neutral Ge atom interacting with a neutral In atom in vacuum, for the lowest-energy unrestricted determinant found by scalar-relativistic r²SCAN → N↑ − N↓ at 0.9 Å separation 1, N↑ − N↓ at 1 Å separation 1, N↑ − N↓ at 1.1 Å separation 1, N↑ − N↓ at 1.2 Å separation 1, N↑ − N↓ at 1.3 Å separation 1, N↑ − N↓ at 1.4 Å separation 1
an isolated pair of neutral C and Zn atoms, lowest electronic state found, spin-unrestricted by scalar-relativistic r²SCAN → N↑ − N↓ at 0.9 Å separation 2, N↑ − N↓ at 1 Å separation 2, N↑ − N↓ at 1.1 Å separation 2, N↑ − N↓ at 1.2 Å separation 2, N↑ − N↓ at 1.3 Å separation 2, N↑ − N↓ at 1.4 Å separation 2
neutral Mg atom interacting with a neutral W atom in vacuum, for the lowest-energy unrestricted determinant found by scalar-relativistic PBE0 (remark: unlike r2SCAN's) → N↑ − N↓ at 0.5 Å separation 2
free pair of neutral scandium atoms, for the lowest-energy unrestricted determinant found by scalar-relativistic Hartree-Fock (remark: unlike r2SCAN's) → N↑ − N↓ at 0.35 Å separation 2, N↑ − N↓ at 0.9 Å separation 2, N↑ − N↓ at 2 Å separation 0.00, N↑ − N↓ at 2.2 Å separation 2
an isolated pair of neutral Cr and Rb atoms, lowest electronic state found, spin-unrestricted by scalar-relativistic r²SCAN → N↑ − N↓ at 2 Å separation 5, N↑ − N↓ at 2.2 Å separation 5, N↑ − N↓ at 2.4 Å separation 5, N↑ − N↓ at 2.6 Å separation 5, N↑ − N↓ at 2.8 Å separation 5
neutral Sr atom interacting with a neutral Nb atom in vacuum, for the lowest-energy unrestricted determinant found by scalar-relativistic ωB97M-V (remark: unlike r2SCAN's) → N↑ − N↓ at 1 Å separation 1, N↑ − N↓ at 1.8 Å separation 1, N↑ − N↓ at 2 Å separation 1
neutral Zn atom interacting with a neutral Pt atom in vacuum, for the lowest-energy unrestricted determinant found by scalar-relativistic Hartree-Fock (remark: unlike r2SCAN's) → N↑ − N↓ at 1.3 Å separation 2, N↑ − N↓ at 2 Å separation 2, N↑ − N↓ at 2.2 Å separation 2
neutral Mg atom interacting with a neutral S atom in vacuum, for the lowest-energy unrestricted determinant found by scalar-relativistic ωB97M-V (remark: unlike r2SCAN's) → N↑ − N↓ at 0.125 Å separation 2, N↑ − N↓ at 0.15 Å separation 2, N↑ − N↓ at 0.3 Å separation 2
neutral Sn atom interacting with a neutral Pb atom in vacuum, for the lowest-energy unrestricted determinant found by scalar-relativistic r²SCAN → N↑ − N↓ at 0.4 Å separation 2, N↑ − N↓ at 0.45 Å separation 2, N↑ − N↓ at 0.6 Å separation 4, N↑ − N↓ at 0.7 Å separation 2, N↑ − N↓ at 0.8 Å separation 2, N↑ − N↓ at 0.9 Å separation 2
an isolated pair of neutral Mg and Lu atoms, lowest electronic state found, spin-unrestricted by scalar-relativistic MP2 (remark: unlike r2SCAN's) → N↑ − N↓ at 0.9 Å separation 1, N↑ − N↓ at 2 Å separation 3, N↑ − N↓ at 2.2 Å separation 3
neutral Pd atom interacting with a neutral Hf atom in vacuum, for the lowest-energy unrestricted determinant found by scalar-relativistic r²SCAN → N↑ − N↓ at 0.9 Å separation 2, N↑ − N↓ at 1 Å separation 2, N↑ − N↓ at 1.1 Å separation 2, N↑ − N↓ at 1.2 Å separation 2, N↑ − N↓ at 1.3 Å separation 2, N↑ − N↓ at 1.4 Å separation 2
an isolated pair of neutral As and Tc atoms, lowest electronic state found, spin-unrestricted by scalar-relativistic LDA (remark: unlike r2SCAN's) → N↑ − N↓ at 0.3 Å separation 2, N↑ − N↓ at 0.5 Å separation 0.00, N↑ − N↓ at 1.3 Å separation 0.00, N↑ − N↓ at 2 Å separation 2, N↑ − N↓ at 2.2 Å separation 2
neutral He atom interacting with a neutral Ar atom in vacuum, for the lowest-energy unrestricted determinant found by scalar-relativistic CCSD(T) (remark: unlike r2SCAN's) → N↑ − N↓ at 0.125 Å separation 2
an isolated pair of neutral Co and Sn atoms, lowest electronic state found, spin-unrestricted by scalar-relativistic MP2 (remark: unlike r2SCAN's) → N↑ − N↓ at 0.7 Å separation 1
neutral Cr atom interacting with a neutral Sb atom in vacuum, for the lowest-energy unrestricted determinant found by scalar-relativistic CCSD(T) (remark: unlike r2SCAN's) → N↑ − N↓ at 1.5 Å separation 3
free pair of neutral zirconium atoms, for the lowest-energy unrestricted determinant found by scalar-relativistic LDA (remark: unlike r2SCAN's) → N↑ − N↓ at 0.3 Å separation 2, N↑ − N↓ at 0.4 Å separation 0.00, N↑ − N↓ at 1.3 Å separation 2, N↑ − N↓ at 1.4 Å separation 2, N↑ − N↓ at 1.5 Å separation 2, N↑ − N↓ at 1.6 Å separation 2